First-principles data

detailed balance with unit sticking on rev-vdW-DF2 run on SiHF3 adsorbed on Si-terminated tetragonal MoSi2(112) (remark: this method missed its lab check on binding energies) finished: desorption rate constant at 200 °C, log10(k/s⁻¹) = 13.1, desorption rate constant at 300 °C, log10(k/s⁻¹) = 13.4, desorption rate constant at 400 °C, log10(k/s⁻¹) = 13.5
detailed balance with unit sticking on rev-vdW-DF2 run on HI adsorbed on Si-terminated HfSi(210) (axes b < c < a) (remark: this method missed its lab check on binding energies) finished: desorption rate constant at 200 °C, log10(k/s⁻¹) = 7.6, desorption rate constant at 300 °C, log10(k/s⁻¹) = 8.8, desorption rate constant at 400 °C, log10(k/s⁻¹) = 9.6
detailed balance with unit sticking on r2SCAN+rVV10//rev-vdW-DF2 run on Al/Ni-terminated NiAl(110) with adsorbed AlFI2 (remark: the same calculation in rev-vdW-DF2 missed its lab check on binding energies; a bond is so stretched that an adsorbate may be little more than its pieces; some starts fell apart, so it may be short-lived) finished: desorption rate constant at 200 °C, log10(k/s⁻¹) = -8.7, desorption rate constant at 300 °C, log10(k/s⁻¹) = -4.2, desorption rate constant at 400 °C, log10(k/s⁻¹) = -1.0
detailed balance with unit sticking on r2SCAN+rVV10//rev-vdW-DF2 run on adsorbed CH3CHO on W(110) (remark: the same calculation in rev-vdW-DF2 missed its lab check on binding energies) finished: desorption rate constant at 200 °C, log10(k/s⁻¹) = -9.2, desorption rate constant at 300 °C, log10(k/s⁻¹) = -4.5, desorption rate constant at 400 °C, log10(k/s⁻¹) = -1.2
detailed balance with unit sticking on RPBE//rev-vdW-DF2 run on adsorbed SiH3CH3 on the Ni-terminated (100) surface of δ-Ni2Si (axis convention b < a < c) (remark: the same calculation in rev-vdW-DF2 missed its lab check on binding energies) finished: desorption rate constant at 200 °C, log10(k/s⁻¹) = 5.6, desorption rate constant at 300 °C, log10(k/s⁻¹) = 7.5, desorption rate constant at 400 °C, log10(k/s⁻¹) = 8.7
detailed balance with unit sticking on r2SCAN+rVV10//rev-vdW-DF2 run on Al(N(CH3)2)(CH3)2 fragment on the aluminum-terminated Al3Ta(110) surface (remark: the same calculation in rev-vdW-DF2 missed its lab check on binding energies; some starts fell apart, so it may be short-lived) finished: desorption rate constant at 200 °C, log10(k/s⁻¹) = -2.8, desorption rate constant at 300 °C, log10(k/s⁻¹) = 1.1, desorption rate constant at 400 °C, log10(k/s⁻¹) = 3.8
detailed balance with unit sticking on RPBE//rev-vdW-DF2 run on AlH(CH3)F* on γ-TiAl(110) with Al termination (remark: the same calculation in rev-vdW-DF2 missed its lab check on binding energies) finished: desorption rate constant at 200 °C, log10(k/s⁻¹) = 4.7, desorption rate constant at 300 °C, log10(k/s⁻¹) = 6.9, desorption rate constant at 400 °C, log10(k/s⁻¹) = 8.4
detailed balance with unit sticking on rev-vdW-DF2 run on Al(CH3CH(CH2)CH3)Cl2 on the Al/Sc-terminated Al3Sc(111) surface (remark: this method missed its lab check on binding energies) finished: desorption rate constant at 200 °C, log10(k/s⁻¹) = -2.0, desorption rate constant at 300 °C, log10(k/s⁻¹) = 1.4, desorption rate constant at 400 °C, log10(k/s⁻¹) = 3.8